Computed values

formula, symmetry, theory, remark, mixing enthalpy with respect to F-43m TaRuFeZn and F-43m TaOsFeZn [meV atom⁻¹]
Ta3OsRu2Fe3Zn3, Imm2, HISS, doubtful, 8.726